First-principles data

YSc2N3 (P-3m1) | WC | mean density of states in a window of roughly ±0.2 eV centred on EF: 0.026 states/eV per atom
HfTaSi4 (Amm2) | PBE | volume: 15.7 Å^3/atom
YSc2InN4 (R3m), biaxial ε∥ = -3.6%, (0001) plane | r2SCAN | CBM effective mass: 0.39 m_e
Sr2NbSnO6 (P4/mmm) | SevenNet-0 (machine-learned potential) | elastic modulus C44: 52.73 GPa